Calculated properties

- Ga3NiRu2Zr3 (P-62m): r2SCAN a 7.124 Å, c 3.363 Å, mass density 8.355 g/cm3, average nearest-neighbor distance 2.616 Å
- Hg4PbS3Se2 (C2/m): PET-OMat-S (machine-learned potential) formation energy per atom -0.10 eV per atom
- Zn2Cu4Si2Se5S3 (P1), +2.25% shear strain between [001] and [100]: PBE0 theoretical minimum direct energy gap 2.781 eV
- lithium hexafluorobismuthate (P312): r2SCAN (remark: without LO-TO splitting) highest-frequency Γ mode without LO–TO splitting 556 cm-1